Computed values

At the MACE-MPA-0 (machine-learned potential) level, Fe1 Ga2 S4 (P-42m, no. 111) (remark: not the ground state) shows a Hill-averaged shear modulus GH of 23.04 GPa, a VRH Young's modulus of 59.25 GPa, a second-order elastic constant C11 of 60.60 GPa, a second-order elastic constant C12 of 39.92 GPa, a second-order elastic constant C13 of 34.17 GPa and a second-order elastic constant C33 of 78.39 GPa.
According to DFT-PBEsol, N1 O1 Sb1 Th2 (P3m1, no. 156) has a second-order elastic constant C33 of 208.3 GPa, a second-order elastic constant C44 of 82.28 GPa, a Poisson's ratio νH in the Hill approximation of 0.288, a polycrystalline longitudinal elastic wave velocity vl of 4.573 km s⁻¹, a speed of sound (shear waves, polycrystal) of 2.496 km s⁻¹ and a Debye characteristic temperature from elastic data of 300.6 K.